Computed values

La2NiCuO6, (11-20) slab, slab thickness of about 11 Å by PBEsol → theoretical band gap 0.00 eV
SnGeSi10 [P3m1], neutral Ge vacancy defect, 48-atom cell, μ_i = μ_i(pure element) by WC (remark: doubtful: it includes the strain energy of another functional's geometry) → formation energy 3.04 eV
NbCr4Ga [F-43m] by r2SCAN+rVV10 → DOS near E_F (about ±0.4 eV) 0.569 states/eV per atom
BaSrZnAs2 [Cmc21], neutral As vacancy defect (6-fold site), 30-atom cell, μ_i = μ_i(pure element) by PBEsol → formation energy 2.89 eV
RuIr4Co3 [P4/mmm] by PBEsol → incompressibility 318 GPa
Ag5Cu4 [Fmmm], (010) surface, 8.1 Å film by HSE06 → E_vac − E_F 4.15 eV
(111) Pd6BBi2 surface [Fm-3m], d_slab = 14.5 Å by r2SCAN → mean nearest-neighbor separation 2.291 Å, film thickness t from the outermost nuclear positions 12.57 Å, min. internuclear distance 2.077 Å
MgCd5ZnTe7 [R3m] by HSE06 → theoretical width of the largest electronic gap close to E_F 1.649 eV, theoretical highest occupied to lowest unoccupied eigenvalue gap 1.649 eV
(100) Ga3Al2As5 surface [I-4m2], d_slab = 8.0 Å by LDA → electron affinity 4.12 eV
Sc3PdCu2Zn3 [P-62m] by PBEsol → cell volume per atom 16.1 A^3/atom
epsilon-Fe5Al8, Al-site Sn (11-fold site), substituted fraction x = 1/16 by r2SCAN → length of lattice vector a 8.854 Å, doped-site bond distance d_avg, averaged over the 11 nearest neighbours 2.739 Å, volumetric strain based on volume per atom 2.688 %
Mn2GeBr6 [C2/m], isolated sheet, layer number N = 1 by HSE06 (remark: doubtful: it includes the strain energy of another functional's geometry) → formation enthalpy -1.12 eV per atom
(001) IrPt surface [I41/amd], d_slab = 15.5 Å by PBEsol → E_vac − E_F 5.76 eV
BeCN2 [I-4m2] by PBEsol → length of lattice vector a 2.960 Å, c lattice constant 8.593 Å, calculated density 2.163 g cm⁻³, mean nearest-neighbor separation 1.357 Å, average distance between Be and its 4 nearest neighbours 1.743 Å
Pd3AuSn2Sb6 [R-3], neutral native Pd interstitial, 24-atom cell, μ_i = μ_i(pure element) by r2SCAN → formation energy 0.46 eV
ZrTiCoPd [P4mm], (110) surface, 4.2 Å film by HSE06 → E_vac − E_F 3.74 eV
Bi2AsTe [R-3m], (10-10) surface, 7.8 Å film by r2SCAN+SOC → theoretical band gap 0.00 eV
AgIn [P21/m] by PBEsol → cell volume per atom 20.3 A^3/atom
Mg2MnCoNi4N2 [I4/mmm] by PBEsol+SOC (remark: not the ground state) → net spin moment 0.42 μ_B/atom
Fe6CoNi [R-3m], neutral Ni antisite on the Fe site (next to 3 Co, 4 Fe and 1 Ni), supercell size: 32 atoms by r2SCAN → average outward displacement of the defect's nearest neighbors -0.003 Å, largest displacement magnitude among host-lattice atoms 0.029 Å
LaY4Al5 [P4/mmm] by PBEsol → elastic stiffness c33 85.49 GPa, elastic stiffness c44 66.21 GPa, ν (Hill average) 0.255, v_L (polycrystal) 5.081 km/s, speed of sound (shear waves, polycrystal) 2.915 km/s, Debye temperature from elastic constants 337.2 K
SrHfP2O8 [C2/m], P-site As, substituted fraction x = 1/6 by PBEsol0 → theoretical width of the largest electronic gap close to E_F 7.238 eV, theoretical highest occupied to lowest unoccupied eigenvalue gap 7.238 eV
La2Al2Se, (11-20) slab, thickness t ≈ 9 Å (ordered-cell indices) by HISS → theoretical band gap 0.00 eV
Ca2PtZn3Ga4 [P-4m2], Sr substituting for Ca, 1 in 8 by HSE12s (remark: doubtful) → DOS near E_F (about ±0.4 eV) 0.328 states/eV per atom